Calculated properties

When ThMgC (001) (space group P4/nmm, no. 129) is calculated with DFT (r2SCAN), the surface energy σ is 0.88 J/m^2.